- surface reaction MoCl4* + SiI3* → MoCl3* + SiClI3* on the mixed Mo/Si-terminated (110) surface of tetragonal MoSi2: rev-vdW-DF2 stretched Mo-Cl bond length in the TS geometry (bond breaking) 3.45 Å, length of the forming Cl-Si bond in the transition state 2.65 Å, ν‡ (magnitude of the imaginary frequency, fixed slab) 98 cm⁻¹, q_Bader(ads) at the TS -1.55 e, ZPE(TS) − ZPE(reactant state) -0.02 eV
- reaction MoCp2Cl* → MoCp2* + Cl* on Mo(110): rev-vdW-DF2 stretched Mo-Cl bond length in the TS geometry (bond breaking) 3.77 Å, ν‡ (magnitude of the imaginary frequency, fixed slab) 55 cm⁻¹, q_Bader(ads) at the TS -2.61 e, ZPE(TS) − ZPE(reactant state) -0.01 eV